Calculated properties

crystal & space group & functional & remark & formation energy per atom [eV/atom] \\
\hline
Hf4ZnGaC2 & P-6m2 & SOGGA11 & - & -0.86 \\
SbSe$_{5}$ & P2/m & HSE06 & - & 0.07 \\
Ba$_{2}$CaZn$_{3}$O$_{3}$S$_{3}$ & R3 & WC & doubtful: it includes the strain energy of another functional's geometry & -1.81 \\
La$_{3}$Ti$_{3}$Al$_{2}$C$_{2}$ & Fmmm & HSE06 & - & -0.21 \\
TaV$_{3}$Pt$_{4}$ & I4/mmm & HSE06 & - & -0.70 \\
IrPt$_{3}$ & Pm$\bar{3}$m & r²SCAN & - & 0.09 \\
MgTiGa6 & P4/mmm & PBEsol & - & -0.22 \\
ordered BaHf$_{0.5}$Zr$_{0.5}$SiO$_{5}$ & P$\bar{1}$ & HSE06 & - & -3.26 \\
Ba$_{3}$SnN & Pm$\bar{3}$m & PET-OMAD-S (machine-learned potential) & - & -0.55 \\
BaCuSiGe$_{2}$ & I4mm & LDA & - & -0.39 \\
TiTa$_{2}$CN$_{2}$ & P$\bar{3}$m1 & OFR2 & - & -1.26 \\
Zn2GeSiBiSb3 & P1 & optB88-vdW & doubtful: it includes the strain energy of another functional's geometry & 0.07 \\
beta-cadmium diphosphide & - & HSE06 & - & -0.20 \\
HfPtPd2 & P4/mmm & HSE06 & - & -1.12 \\
Cu2HgSnS4 & I-42m & r²SCAN & - & -0.41 \\
ZrHf$_{2}$W & P4/mmm & PET-OMat-S (machine-learned potential) & - & 0.11 \\